Computed values

crystal	space group	method	heat of formation [eV/atom]
AuSm3O6	No. 2	r2SCAN meta-GGA	-2.92